Formula & Space group & Method & Result & experiment \\
\hline
Ca$_2$HgTe$_4$O$_{10}$Cl$_2$ & P-1 & r²SCAN & mean Bader basin volume V$_{Bader}$ of Ca 12.1 Å³; mean Bader basin volume V$_{Bader}$ of Hg 18.5 Å³; mean Bader basin volume V$_{Bader}$ of Te 20.7 Å³; mean Bader basin volume V$_{Bader}$ of Cl 30.9 Å³; mean Bader basin volume V$_{Bader}$ of O 15.5 Å³ & - \\
potassium plumbite & P-1 & r²SCAN & NN Pb–O separation 2.11 Å; NN K–O separation 2.65 Å & - \\
AgAuI$_6$ & P-1 & r2SCAN+rVV10 & average volume per atom 40.4 Å^3/atom & - \\
Sc3BBi & Cmmm & r²SCAN & average volume per atom 20.9 Å^3/atom & - \\
La$_2$Am & R-3m & r²SCAN & average net Bader charge per La atom 0.07 e; average net Bader charge per Am atom -0.14 e & - \\
Rb$_3$PaSe$_8$ & I-42m & r2SCAN+rVV10 shifted to the HSE06 gap & static refractive index n(0) 2.34; electronic part of the relative permittivity (ε$_{el}$) 5.46; real part of the complex refractive index at 589 nm 2.66; zero-frequency electronic birefringence Δn(0) 0.354; Δn at 589 nm 0.400; direct-transition absorption onset at α = 1 × 10⁴ cm⁻¹ 2.28 eV & - \\
Ac$_2$NiMnO$_6$ & C2/m & r2SCAN+U & ΔE$_{hull}$ 0.0 meV per atom; mass per unit volume 9.07 g cm⁻³; formation energy per atom including spin-orbit coupling -2.839 eV atom⁻¹ & - \\
ordered Ba$_{2.5}$Sr$_{0.5}$Pt$_2$ & C2/m & r²SCAN & barium 5p occupation number per atom 6.0; E$_F$-referenced center of mass of the occupied Ba 5p partial DOS -13.96 eV; platinum 5d occupation number per atom 9.6; E$_F$-referenced center of mass of the occupied Pt 5d partial DOS -2.65 eV & - \\
C$_{15}$H$_{10}$O$_3$ & Cc & r2SCAN+rVV10 & calculated band-gap energy 2.27 eV & - \\
NdNi2As2 & P4/nmm & r²SCAN & absorptive part of the interband relative permittivity at 3 eV 11; absorptive part of the interband relative permittivity at 5 eV 8.2 & - \\
PdAg5Zn6 & Immm & r²SCAN & principal component of the electric field gradient at the palladium site 0.74 ×10²¹ V/m²; η of the EFG at Pd 0.96; abs(C$_Q$) for Pd 11.8 MHz; highest-frequency Pd NQR line 3.15 MHz & - \\
Cr2N & Pbcn & HSE06 & calculated band-gap energy 0.53 eV & Cr2N (P-31m): band gap 0 eV (metallic, no gap) \\
Sr$_2$PdSi$_3$ & P6/mmm & r²SCAN & plasma energy ħω_p 2.95 eV; rms Fermi velocity ⟨v_F²⟩^(1/2) 4.79 ×10⁵ m/s; ρ$_{0λ}$ product 29.8 ×10⁻¹⁶ Ω m²; min. plasma freq. 2.91 eV; maximum plasma energy ħω_p 3.03 eV; ρ × λ (best axis) 22.7 ×10⁻¹⁶ Ω m² & - \\
Gd(NO$_3$)(OH)$_2$ & P2$_1$ & r2SCAN+rVV10 & elastic stiffness constant C$_{44}$ 27.9 GPa; elastic stiffness constant C$_{55}$ 24.8 GPa; elastic stiffness constant C$_{66}$ 51.3 GPa; elastic stiffness constant C$_{15}$ -6.8 GPa; elastic stiffness constant C$_{25}$ 1.6 GPa; elastic stiffness constant C$_{35}$ -13.9 GPa & - \\
AgGaSnS$_4$ & I-4 & r2SCAN+rVV10 & calculated dE_g^dir/d ln V -0.42 eV; inverse volume compressibility 37.4 GPa & - \\
C$_{15}$H$_{12}$F$_2$N$_4$O & P-1 & r2SCAN+rVV10 & NN H–N separation 1.02 Å; NN C–H separation 1.08 Å; NN C–O separation 1.24 Å; NN C–N separation 1.28 Å; NN C–F separation 1.35 Å; closest C–C contact distance 1.38 Å & - \\